RPBE//rev-vdW-DF2 gives the reaction Rh(hfac)(CO)2* → Rh(CO)2* + hfac* on Rh(111) precovered with 7.6 H per nm² (1.57 nm² cell, hfac: hexafluoroacetylacetonate) (remark: the barrier may be too high, as the path starts above the reactants' lowest state) an activation barrier relative to the adsorbed reactant of 0.64 eV, an apparent activation barrier, referenced to the gas-phase reactant of 0.66 eV and a transition-state energy relative to that on the clean surface, both referenced to the gas phase of 0.18 eV. r²SCAN+rVV10//rev-vdW-DF2 gives the reaction MoH2Cp2* → MoH2(cyclo[CCHCHCHCH])(Cp)* + H* on Mo(110) precovered with 4.6 NH per nm² (surface cell area 1.75 nm²) (remark: the same calculation in rev-vdW-DF2 missed its lab check on clean surfaces' barriers; an adsorbate's ring lies on the surface, and has nearly left its metal; the barrier may be too high, as the path starts above the reactants' lowest state) an activation barrier relative to the adsorbed reactant of 1.30 eV. RPBE//rev-vdW-DF2 predicts that the reaction Ru(C2H5)Cp(CO)2* → Ru(C2H4)Cp(CO)2* + H* on Ru(0001) precovered with 10.1 O per nm² (surface cell area 1.59 nm²) (remark: the reactant is unbound in this method, so this means little; the top lies below the separated reactants or products) has an activation barrier relative to the adsorbed reactant of -0.71 eV. optB88-vdW//rev-vdW-DF2 predicts that the reaction CH3CHCH2* → CH3CHCH* + H* on Ir(100) (remark: the same calculation in rev-vdW-DF2 missed its lab check) has an activation barrier relative to the adsorbed reactant of 0.43 eV and an apparent activation barrier, referenced to the gas-phase reactant of -1.21 eV.